{"formula": "(110) face of bare molybdenum", "case": "ordered monolayer of the thiol C6H6S (R-SH → RS* + ½ H2, R = phenyl), 3.58 molecules per nm², 1 per cell", "xc": "optB88-vdW on rev-vdW-DF2 geometries", "remark": "not checked against measurements; noisy by about 0.05 eV", "work function of the uncoated surface [eV]": 4.86}
{"formula": "the gas-phase ion-pair formation e⁻ + Mg(NH2)(OiPr) → Mg(NH2)⁻ + OiPr⁺ (rearranged) + e⁻", "xc": "r²SCAN-D4//ωB97X-D3(BJ)", "remark": "not checked against measurements", "thermochemical threshold energy at 0 K [eV]": 8.66}